DFT results

With TASK, we obtain for GaCuZnBeSe4 (I-4, #82) a CBM effective mass of 0.21 m_0.
Calculations on a two-dimensional (2D) nanosheet of Sb2STe2 (Pm, #6) (2 layers thick) with HSE06+D3 yield a CBM effective mass of 0.15 m_0.